PET-OMat-S (machine-learned potential) predicts that a (010) slab of Ti$_{6}$CN$_{5}$ (space group C2/m) (4.5 Å thick) has a surface energy of 2.76 J/m².
r²SCAN gives a (010) slab of Zr$_{2}$CSi (space group Pmc2$_{1}$) (5.0 Å thick) a surface energy of 2.13 J/m².
LDA predicts that the (001) surface of Cu (space group Fm-3m) (3.6 Å film) (remark: doubtful: it includes the strain energy of another functional's geometry) has a surface energy of 2.01 J/m². In the lab, Cu (Fm-3m) shows a mean surface energy of 1.725 J/m² (crystal-vapour).
GGA-PBE gives the (010) surface of FeB-type TiSi (space group Pnma) (5.4 Å film) (remark: doubtful: it includes the strain energy of another functional's geometry) a surface energy of 1.91 J/m².